DFT results

Q: What does CCSD(T)//PBE0-D3(BJ) give for the gas-phase reaction SiH3(NEtMe) → SiH2(NEtMe) + H?
A: The BDE at 298 K is 372.8 kJ/mol.

Q: What does DFT-LDA give for antipolar orthorhombic (Pbca) HfO2 with Y on 6.25% of the cation sites, Ti on 3.12% of the cation sites and compensating vacancies on 1.56% of the O sites (stress-free, one quasi-random Hf29Y2TiO63 cell) (remark: not checked against measurements)?
A: The total energy relative to the ferroelectric orthorhombic phase (Pca21) is -14.1 meV per formula unit.

Q: What does optB88-vdW//r2SCAN+rVV10 give for MoCl5 adsorbed on a full inhibitor layer of 3-hexyne (bound by hexyne → C6H9* + ½ H2; 3.4 per nm²) on bare Co(0001) (1.47 nm² cell) (remark: not checked against measurements; the adsorbed precursor is ionized, so this holds only at about one per cell)?
A: The molecular E_ads, negative for exothermic adsorption is -1.62 eV.

Task: estimate the r2SCAN meta-GGA result for Ti_Mo substitutional defect in amorphous MoN (arithmetic mean over sites) (remark: a learned potential made the glass).
Answer: net atomic charge of Ti from Bader analysis 1.72 e, Bader region volume of the Ti atom 8.5 Å^3, magnetic moment of Ti 0.0 μB and nearest-neighbor distance of Ti 1.97 Å

Q: What does r2SCAN meta-GGA give for an O atom (bonded to 4 In; 3.92 Å from the defect) at an O vacancy (charge 0; the missing O was bonded to 2 In and 1 Ga; nearest metals Ga at 1.2 Å, In at 1.8 Å, In at 2.6 Å, Ga at 3.3 Å and Zn at 3.6 Å) in amorphous InGaZnO4 with a low mass density of 5.53 g cm⁻³ (remark: not checked against measurements; a learned potential made the glass; with the core hole its sign may differ)?
A: The initial-state chemical shift of the O 1s binding energy from its mean in the defect-free film is 0.09 eV and the initial-state contribution to the O 1s binding energy shift, referenced to the same atom with no defect present is -0.14 eV.

Task: estimate the r2SCAN meta-GGA result for substitutional Cu in germanium-I (defect charge of -3).
Answer: Cu–Ge distance to the 4 nearest Ge neighbors 2.28 Å

Task: estimate the HSE06 hybrid DFT result for a complex of P at the Si position and O at the C position in 4H-carborundum (P63mc, No. 186) (4H polytype, charge +2, spin 1/2, on the hexagonal site of C and the quasi-cubic site of Si, about Cs symmetry, nucleus: P with 3 C at 1.78 to 1.79 Å, part of the defect and with the most spin).
Answer: net spin within the atom's Voronoi cell 0.503 electrons, site-projected net spin of s character (PAW sphere) 0.045 electrons, PAW-sphere p spin population of the atom 0.316 electrons and d-orbital spin population in the atom's PAW sphere 0.002 electrons

Task: estimate the r2SCAN+rVV10 result for Co_6 supported on single-layer h-BN (putative global minimum, unreacted with the surface) (remark: this method missed its lab check; the reference is hcp Co, though this method puts fcc lower).
Answer: energy per atom relative to the bulk metal 2.29 eV

Q: What does CCSD(T)//PBE0-D3(BJ) give for the gas-phase reaction Pb(NEtMe)2 → Pb(NHMe)(NEtMe) + C2H4 (remark: not checked against measurements)?
A: The reaction enthalpy at 298 K is 72.0 kJ/mol.

Q: What does r2SCAN with spin–orbit coupling give for TiOsGe (Ima2) (r2SCAN structure, axes c < a < b)?
A: The specific Sharvin conductance, (111) plane is 0.163 ×10¹⁵ S/m².

Q: What does r2SCAN on r2SCAN+rVV10 geometries give for a free-standing (111) slab of polar orthorhombic (Pca21) Hf0.5Zr0.5O2 with 5 cation layers ([001] polar axis, layer-by-layer Hf/Zr ordering, peroxide-type O adsorption on both faces (4 added O per face per 45 Å²)) (remark: not checked against measurements)?
A: The parent-crystal ΔE vs. bulk monoclinic (P21/c) is 54.6 meV per cation and the vacuum level difference between the polar faces (positive minus negative) is -1.11 eV.

Q: What does ωB97M-V//PBE0-D3(BJ) give for the gas-phase reaction Zr(OtBu)4 → Zr(OH)(OtBu)3 + Me2C=CH2 (remark: not checked against measurements)?
A: The reaction enthalpy at 298 K is 73.6 kJ/mol, the Gibbs free energy of reaction at 298 K and 1 bar is 20 kJ/mol, the Gibbs free energy of reaction at 500 K and 1 bar is -19 kJ/mol and the Gibbs free energy of reaction at 700 K and 1 bar is -58 kJ/mol.

Q: What does HSE06 hybrid DFT give for As at the Al position in α-aluminium oxide (R-3c, No. 167) (charge -3, spin 1/2, about C1 symmetry, nucleus: O with 4 Al at 1.83 to 2.00 Å, 2.89 Å from the atom with the most spin) (remark: this charge is never the stable one)?
A: The isotropic ¹⁷O hyperfine constant A_iso is -65.4 MHz, the b(¹⁷O) in A∥ = a + 2b is -6.22 MHz, the ¹⁷O nuclear quadrupole coupling e²Qq/h is 2.21 MHz, the asymmetry of the EFG tensor is 0.12, the net spin within the atom's Voronoi cell is 0.065 electrons and the site-projected net spin of s character (PAW sphere) is 0.007 electrons.

Q: What does r2SCAN+rVV10 give for Cd adatom (single atom) on defect-free freestanding graphene (in its adsorbed configuration)?
A: The net atomic charge of Cd from Bader analysis is 0.03 e, the Hirshfeld-partitioned spin magnetization on Cd is 0.00 μB, the total magnetization is 0 μB and the shortest Cd-C distance is 3.62 Å.

Task: estimate the RPBE result for a 4-atom Mo cluster on bare TiC(100) (lowest form found, unreacted with the surface) (remark: the same calculation in r2SCAN+rVV10 missed its lab check; rests on an intact structure that is metastable against reacting with the surface).
Answer: detachment energy of one atom to an isolated adatom 2.39 eV

Q: What does PBEsol ΔSCF on r2SCAN+rVV10 geometries give for a Hf atom (bonded to 4 Br, and to 2 O of the surface) of intact adsorbed HfBr4 on a-HfO2 (6.7 OH/nm²) (coverage 0.84 × 10¹⁴ cm⁻²) (remark: its lab check passed, but had no case like this; one small patch, and a learned potential made the glass; less sure for a transition metal in a compound)?
A: The XPS chemical shift of Hf 4f7/2 from the substrate component is 0.98 eV.

Q: What does r2SCAN+rVV10 give for a wurtzite-type AlN(0001) capacitor with N-terminated TiN(111) electrodes at zero bias (8 cation layers, mismatch taken up by straining the rock-salt TiN, abrupt interfaces, no domain walls) (remark: not checked against measurements; an electrode reconstructed; sensitive to the k-mesh)?
A: The mid-film electric displacement is 137.2 μC/cm².

Task: estimate the rev-vdW-DF2//r2SCAN+rVV10 result for the reaction O-H* + Ru(tmm)(CO)3 → O-Ru(CO)3(tmm·H)* (Ru(tmm)(CO)3 = tricarbonyl(trimethylenemethane)ruthenium) at a full inhibitor layer of butanoic acid (bound by nPrCOOH + OH* → C4H7O2* + H2O; 3.4 per nm²), less one molecule per cell, on a-SiO2 (4.1 OH/nm²) (surface cell area 1.45 nm²) (remark: not checked against measurements; one patch of a glass that a learned potential made; the slab has a lower form).
Answer: reaction energy to the adsorbed products, relative to the separated reactants -0.55 eV

Q: What does r2SCAN+rVV10 give for a same-plane sulfur divacancy in freestanding single-layer SnS with the puckered structure (remark: the same atoms are lower as another defect; not checked against measurements)?
A: The neutral defect formation energy (α-sulfur reference) is 4.22 eV, the formation energy of the neutral defect under Sn-rich conditions is 2.69 eV and the formation energy of the neutral defect under S-rich conditions is 4.22 eV.

Q: What does rev-vdW-DF2 give for Mo(321): H2* → 2 H* (remark: it probably has a faster way to split)?
A: The length of the breaking H-H bond at the TS is 1.11 Å, the ν_imag of the transition state (magnitude, slab frozen) is 840 cm-1, the transition-state net Bader charge of the adsorbate is -0.39 e and the ZPE(TS) − ZPE(reactant state) is -0.08 eV.

Task: estimate the optB88-vdW//rev-vdW-DF2 result for a (110) slab of CuAl (C2/m, No. 12) (outer planes as cut: Al/Al/Cu/Al at depths of 0.0/0.5/0.9/1.3 Å, axes: 12.1 × 4.1 × 6.9 Å) (remark: not checked against measurements).
Answer: surface energy σ (at mid-range chemical potentials) 1.46 J/m²

Task: estimate the rev-vdW-DF2 result for the reaction SiF3I* → SiF3* + I* on Si-terminated Mo3Si(110) (remark: this method missed its lab check).
Answer: forward barrier Ea,fwd, referenced to the adsorbed reactant 0.17 eV and transition-state energy referenced to the vapor-phase reactant -0.33 eV

Task: estimate the r2SCAN meta-GGA result for cubic rocksalt (B1) GaN with 33.3% scandium substitution on the cation sublattice (stress-free, Ga32Sc16N48 SQS supercell, one configuration) (remark: the same calculation in r2SCAN+rVV10 missed its lab check).
Answer: ΔE relative to wurtzite 381.4 meV per formula unit

Task: estimate the r2SCAN+rVV10//rev-vdW-DF2 result for metal–ligand bond cleavage on Ir(211) (Ir(cyclo[C(CH2)CHCHCHCH])(chd)* → Ir(chd)* + cyclo[C(CH2)CHCHCHCH]*) (chd: 1,3-cyclohexadiene) (remark: the same calculation in rev-vdW-DF2 missed its lab check; a pose with a barely broken bond is lower; an earlier saddle may be higher).
Answer: forward barrier Ea,fwd, referenced to the adsorbed reactant 0.17 eV

Q: What does r2SCAN meta-GGA give for amorphous indium zinc oxide (1:5 In:Zn) with one O replaced by N (at an O site with original Zn–O bonds of 1.98 and 2.01 Å and In–O bonds of 2.16 and 2.23 Å) (remark: a learned potential made the glass; not checked against measurements, and a related check on crystals missed; one site in one model)?
A: The (+/-) charge transition level above the VBM is 0.31 eV.

Task: estimate the LAK on r2SCAN geometries result for an In atom (neighbours O at 2.12, 2.16, 2.16, 2.19, 2.29 and 2.39 Å; nearest metal Ga at 3.13 Å; 2.61 Å from the defect) at interstitial H (charge +1; as a hydroxyl; nearest metals In at 2.4 Å, In at 2.6 Å, In at 2.7 Å, In at 2.7 Å and Ga at 2.9 Å) in In-Ga-O in the amorphous phase (In:Ga at. ratio 2:1) (remark: such values missed their lab check, which had only other elements; a learned potential made the glass).
Answer: ¹¹⁵In quadrupolar coupling constant C_Q 230 MHz and asymmetry ηQ of the quadrupole coupling tensor 0.51

Q: What does LC-ωPBE-D3(BJ)/SMD//B3LYP-D4 give for the aqueous-phase hydrolysis of the Zr-O linkage by H3O⁺ in the Zr(OH)3-OZr(OH)3 cluster representing ZrO2 (explicit solvation by 3 extra waters, 1 molar etchant, hydrolytic mechanism) (remark: this method missed its lab check; the metal has fewer neighbors than in many solids, so may react far more easily than its film; the metal may hold too few waters; ωB97M-V's barriers on metals are below measured ones; forms with a further bridge, which can be much lower, were left out)?
A: The effective activation Gibbs energy at 25 °C (maximum rise above the lowest preceding minimum, reactants included) is 57.5 kJ/mol and the log10 k (Eyring, per bond, k in s⁻¹, 25 °C, 1 M etchant) is 2.7.

Q: What does DFT (PBEsol) give for the aluminum impurity atom on the (111) facet of copper (Fm-3m, No. 225) (unreconstructed stepped (332) surface, 11.7 Å wide terraces, close-packed B steps with triangular microfacets, decorated with one Al adatom every 7.6 Å along the edge)?
A: The z − z(unrelaxed step edge) is -0.14 Å, the lateral distance from the unrelaxed step edge (positive towards the lower terrace) is 2.09 Å and the minimum Al-Cu distance is 2.43 Å.

Q: What does TASK on r2SCAN geometries give for 4H-SiC (P63mc) with Ga on 0.781% of the Si sites (3.8×10²⁰ cm⁻³) (periodic array of neutral dopants, site beside 4 C (hexagonal), at the undoped r2SCAN lattice, site symmetry 3m, no spin-orbit coupling) (remark: not checked against measurements; another form is close in energy, and other methods may prefer it)?
A: The depth of the Fermi level below the VBM is 0.070 eV and the height of the conduction-band minimum (CBM) above the Fermi energy is 2.963 eV.

Q: What does rev-vdW-DF2//r2SCAN+rVV10 give for the etch step (*N)Si(OH)3 + HF(g) → *NH + SiF(OH)3(g) (HF breaking the last Si-N back bond; once the site has reacted with 2 H2O) on (0001) surface of β-Si3N4 with 6.0 NH2 nm⁻² and 6.0 NH nm⁻² (1.50 nm² supercell) (remark: not checked against measurements)?
A: The pre-reaction adsorption energy, negative for a bound state is -0.92 eV, the ΔE (separated reactants → separated products) is -0.52 eV, the reaction energy from the separated reactants to the adsorbed products, before desorption is -1.69 eV and the energy change on desorption of the gaseous product is 1.18 eV.

Q: What does r2SCAN meta-GGA give for a Ga atom (neighbours O at 1.80, 1.81, 1.86 and 1.93 Å; nearest metal Ga at 2.98 Å) in amorphous In-Ga-Zn oxide (In:Ga:Zn = 1:4:1) (defect-free, quenched sample 2) (remark: not checked against measurements; a learned potential made the glass)?
A: The initial-state chemical shift of the Ga 1s binding energy from its mean in the defect-free film is 0.01 eV.

Task: estimate the ωB97M-V//ωB97X-D3(BJ) result for gaseous TaO(OH)3 (name: trihydroxooxotantalum).
Answer: O 2p AO contribution to the ionized MO (vertical ionization) 83 %, Ta 5d AO contribution to the ionized MO (vertical ionization) 14 % and rms radius of the orbital vacated by ionization without geometry relaxation 1.2 Å